When an In atom (with a share of the trapped electrons; neighbours O at 2.16, 2.20 and 2.28 Å; nearest metal Ga at 2.83 Å; 2.54 Å from the defect) at interstitial H (charge -1; as a hydroxyl; nearest metals Ga at 2.4 Å, Ga at 2.5 Å, In at 2.5 Å, Ga at 3.3 Å and Ga at 3.5 Å) in a-In–Ga–Zn–O with cation ratio In:Ga:Zn = 1:4:1 is calculated with DFT-r2SCAN (remark: such values missed their lab check, which had only other elements; a learned potential made the glass; the structure isn't a minimum in HSE06; metals trap two of the electrons, and in HSE06 such forms are almost never as stable as charge +1; includes a lasting rearrangement of the glass), the ¹¹⁵In NMR quadrupolar coupling parameter C_Q is -252 MHz and the quadrupolar asymmetry parameter η_Q is 0.47.
When an O atom (bonded to 2 In and 2 Zn; 3.98 Å from the defect) at two interstitial H from a split H2 (charge 0; as one H on metal and a hydroxyl; the metals nearest to either H are In at 1.7 Å, Zn at 2.4 Å, Zn at 2.4 Å, In at 2.8 Å and Zn at 3.4 Å) in low-density a-InGaZnO₄ model with ρ = 4.75 g·cm⁻³ is calculated with LAK on r²SCAN geometries (remark: such values missed their lab check; a learned potential made the glass; the structure isn't a minimum in HSE06), the ¹⁷O C_Q is -1.44 MHz.
We ran DD-r²SCAN on a F substitutional on O adjacent to an O vacancy (F_O–V_O) in quartz (SiO₂) (P3₂21) (net spin 1 μB at charge 0 and 0 μB at charge -1, in a metastable form at charge -1) and found that its (0/-) CTL above the VBM is 8.16 eV and its (0/-) CTL below the CBM is 2.42 eV.
When C on O's site next to C on O's site in monoclinic ZrO2 (P21/c) (charge +1, spin 1/2, on the O site with 3 Zr at a mean 2.09 Å and the O site with 3 Zr at a mean 2.09 Å, about C1 symmetry, nucleus: O with 4 Zr at 2.12 to 2.31 Å, 3.69 Å from the atom with the most spin) is calculated with DFT-HSE06, the isotropic ¹⁷O hyperfine constant A_iso is -6.13 MHz, the anisotropic ¹⁷O hyperfine coupling constant b (A∥ = a + 2b) is -2.05 MHz, the oxygen-17 quadrupole coupling constant (QCC) is 0.69 MHz, the electric field gradient asymmetry parameter is 0.84, the Voronoi atomic spin population ρ is 0.017 electrons and the PAW-sphere s spin population of the atom is 0.001 electrons.
We ran LDA on r²SCAN+rVV10 geometries on a freestanding HfO₂ membrane with (201) faces and 8 cation layers, derived from the antipolar orthorhombic Pbca polymorph (indexed on a 10.0 × 5.2 × 5.0 Å cell, with 6 H2O taken up on each face per 74 Å² cell) (remark: not checked against measurements) and found that its energy with respect to the bulk monoclinic (P21/c) phase and isolated H₂O at 0 K is -99.3 meV per cation and its energy of the uncleaved crystal above the bulk monoclinic phase (space group P21/c) is 28.9 meV per cation.
We ran harmonic transition-state theory on rev-vdW-DF2 on dissociation of adsorbed cyclo[CCH(O)CH₂CH₂CCHCHCH₂] into cyclo[CCH(O)CH₂CH₂CCHCHCH]* and H* on Rh(100) (remark: this method missed its lab check on barriers) and found that its log10 k_fwd (s⁻¹) at 200 °C is 9.0, its log10 k_fwd (s⁻¹) at 300 °C is 9.8, its log10 k_fwd (s⁻¹) at 400 °C is 10.3 and its log10 of the site-normalized backward rate constant in s⁻¹ at unit coverages, 300 °C is 5.6.
When N-for-O substitution near the interface of a-SiO₂ capping a-InGaZnO₄ (model 2) (1.5 Å into the amorphous InGaZnO4 from interface 1) is calculated with TASK (remark: one site in one model; a metastable level in HSE06; the defect moves or rebonds away from this site; includes a wider rearrangement of the stack; an unsure charge correction; the same calculation in HSE06 missed its lab check), the +5/+4 CTL referenced to the VBM of amorphous InGaZnO₄ is 1.20 eV.
When the reaction NH3(g) → NH2* + H* (dissociative adsorption; NH2 goes to the Ga atom and H to the N atom) at two bonded surface atoms (bare Ga and bare N) on clean GaN(10-10), strained by +1.5% in its plane (1.35 nm² cell) is calculated with r²SCAN+rVV10, the ZPE(TS) − ZPE(adsorbed state) is -0.14 eV, the ZPE correction to the apparent activation barrier, measured from the separated reactants is -0.02 eV, the zero-point energy correction to the adsorption energy before reaction is 0.12 eV and the ΔE_ZPE of the product state, referenced to the separated reactants is 0.07 eV.
We ran HISS on N_O point defect close to the interface of amorphous Al₂O₃ on amorphous InGa₃Zn₂O₈ (0.2 Å into the amorphous InGa3Zn2O8 from interface 1, at a site bonded to 1 Al + 1 Ga + 1 Zn) (remark: one site in one model; the glass itself may hold the carrier; the same calculation in HSE06 missed its lab check) and found that its 0/-1 CTL referenced to the VBM of amorphous InGa₃Zn₂O₈ is 3.19 eV.
When the Sc_Si antisite 0.4 Å below the Sc-terminated ScSi(010) surface (axes c < a < b) is calculated with rev-vdW-DF2 (remark: this method missed its lab check on pure metals; run without spin, though it may be magnetic), the E_f(Sc_Si) with respect to solid Sc and Si is 2.53 eV.
When Te at a substitutional site adjacent to Zn at a substitutional site (Te_Si–Zn_Si) in Si (charge +1, spin 1/2, about Cs symmetry, nucleus: Si with 4 Si at 2.36 to 2.37 Å, 2.36 Å from the atom with the most spin, mean of 2 alike) is calculated with DFT-HSE06 (remark: probably depends on the cell's size; the isotropic part lacks core polarization), the ²⁹Si a_iso is -3.43 MHz and the ²⁹Si anisotropic hyperfine parameter b (with A∥ = a + 2b) is -4.92 MHz.
When Si interstitial near the SiO₂/Si₃N₄ interface (6.6 Å into the amorphous Si3N4 from interface 2, bonded to 4 N at charge +4, bonded to 1 H + 2 N + 1 Si at charge -2) is calculated with HISS (remark: one site in one model; its rebonding leaves an atom further out short of a bond; the defect moves or rebonds away from this site; not converged with the cell's size; the same calculation in HSE06 missed its lab check), the +2/0 CTL referenced to the VBM of amorphous Si₃N₄ is 2.48 eV.
When one NO molecule in non-crystalline As₂Se₃ (at one cell's lowest site, centred 3.03 Å from the nearest atom of the undisturbed glass, closest contact N to As 2.83 Å) is calculated with r²SCAN on r²SCAN+rVV10 geometries (remark: not checked against measurements; a learned potential made the glass; the search can miss sites where the gas takes an electron or reacts), the gas insertion energy E_ins (w.r.t. the free gas, negative for binding) is -0.08 eV.
When a Cl atom (bonded to Si; one of 2 alike) of intact adsorbed SiHCl3 on amorphous Al2O3 with 7.2 F per nm² (coverage 0.90 per nm²) is calculated with r²SCAN ΔSCF on r²SCAN+rVV10 geometries (remark: its lab check passed, but had no case like this; one small patch, and a learned potential made the glass; the surface is metastable, as it has a lower form; at best metastable, as a reacted form is lower), the binding energy E_b of the chlorine 2p3/2 level with respect to the vacuum level of the surface without adsorbates (calibrated to one measured line) is 206.56 eV.
When tetragonal (P42/nmc) Hf0.25Zr0.75O2 with Ca on 6.25% of the cation sites and compensating vacancies on 3.12% of the O sites (stress-free, one quasi-random Zr23Hf7Ca2O62 cell) is calculated with DFT-HSE06 (remark: not checked against measurements; the tetragonal cell is distorted, and is tetragonal only on average), the calculated bandgap (counting any defect levels) is 5.61 eV.
When the band of the wag of CH2 bonded to two C (mixed with the bend of CH bonded to two C and Ru; the higher in wavenumber of 2 such; one mode per cell) at the reacting site after the step Ru(chd)(CO)3 → Ru(chd)(CO)2* + CO (chd = 1,3-cyclohexadiene) on β-Si3N4(0001) with 6.0 NH2 and 6.0 NH per nm² (1.5 nm² cell) is calculated with r²SCAN+rVV10 (remark: the product may have lower forms), the portion of the band attributable to the stated motion is 71 %.
We ran r²SCAN+rVV10 on an O vacancy with added 2 H near the interface of amorphous Al2O3 on SnO(001) (2.7 Å into the SnO from interface 1) (remark: one site in one model; includes a wider rearrangement of the stack; the passivant doesn't stay bonded at the defect; not checked against measurements) and found that its passivation energy gain relative to 2 free H atoms (positive = bound), for charge +1 both with and without the added atoms is 4.51 eV.
We ran r²SCAN-D4//ωB97X-D3(BJ) (ωB97X-V for some structures) on the gas-phase oxidative addition Ru(cymene) + CH4 → RuH(cymene)(CH3) (cymene: p-cymene) (remark: the same calculation in ωB97M-V missed its lab check on transition metals' reaction enthalpies) and found that its enthalpy of reaction at 298 K is -109.9 kJ/mol.
When a Si substitutional on In adjacent to a Zn substitutional on In (Si_In–Zn_In) in bixbyite In₂O₃ (Ia3̄) (charge +1, spin 1/2, on the In site with 6 O at a mean 2.19 Å and the In site with 6 O at a mean 2.19 Å, about C1 symmetry, nucleus: O with 3 In at 2.12 to 2.20 Å and 1 O at 2.23 Å, with the most spin) is calculated with r²SCAN on HSE06 geometries (remark: a lower, rearranged state exists), the oxygen-17 quadrupole coupling constant (QCC) is -6.76 MHz and the Voronoi atomic spin population ρ is 0.535 electrons.
When CH₂N* dissociation to HCN* + H* at the (111) surface of platinum is calculated with r²SCAN+rVV10//rev-vdW-DF2 (remark: the same calculation in rev-vdW-DF2 missed its lab check), the barrier height from the adsorbed reactant to the transition state is 1.20 eV.
When the removal of one surface atom as Ru(g) on initially bare Ru(10-10), after adsorbing 1.1 N per nm² (0.92 nm² cell) is calculated with RPBE//r²SCAN+rVV10 (remark: not checked against measurements; an upper bound; its electronic state is in doubt; r2SCAN+rVV10's magnetism here may be an artefact), the E_removal (easiest site found, any ligands from the surface) is 7.14 eV.
We ran HSE06 ΔSCF on r²SCAN+rVV10 geometries on a surface O atom (bonded to 2 H and Ta; donating an H bond to Cl, donating an H bond to O; 1.1 Å below the adsorbate-free surface's top heavy atom) beside reacted SiMe3Cl (split into C3H9Si (on O) and Cl (with no bond to the surface)) on a-Ta₂O₅ functionalized with OH at 4.7 groups/nm² (coverage 0.79 per nm²) (remark: its lab check passed, but had no case like this; one small patch, and a learned potential made the glass; the surface is metastable, as it has a lower form; other products may be lower) and found that its binding energy E_b of the oxygen 1s level with respect to the vacuum level of the surface without adsorbates (calibrated to one measured line) is 537.57 eV and its ΔBE(O 1s) vs. the substrate peak is 2.26 eV.
When a free-standing (101̄1) nanofilm (thickness 0.43 nm) of niobium silicide (NbSi₂) (P6₂22) (11 atomic layers, both faces Si-terminated and cut 0.67 Å above the next Si layer, 300 K, current along [1-210]) is calculated with RPBE on rescaled r²SCAN geometries (remark: not checked against measurements; the relaxation wasn't fully converged; functionals differ widely on its moments; very sensitive to the Fermi level), the ballistic-limit G/W (chemical potential shift Δμ = -0.2 eV) is 2.40 G₀/nm, the ballistic-limit G/W (chemical potential shift Δμ = -0.1 eV) is 2.10 G₀/nm, the ballistic-limit G/W (chemical potential shift Δμ = +0.1 eV) is 2.05 G₀/nm and the ballistic-limit G/W (chemical potential shift Δμ = +0.2 eV) is 1.88 G₀/nm.
When the polar Pca2₁ phase of Hf₀.₅Zr₀.₅O₂ with 12.5 cat.% Ho and compensating vacancies on 3.12% of O sites (stress-free, one quasi-random Hf14Zr14Ho4O62 cell) is calculated with DFT-HSE06 (remark: not checked against measurements), the bulk modulus K (VRH) is 200 GPa and the shear modulus (Voigt–Reuss–Hill average) is 90 GPa.